Q: What does r2SCAN give for Pb3CdS4 in C2/m (remark: without LO-TO splitting)?
A: The highest zone-center phonon is 251 cm-1.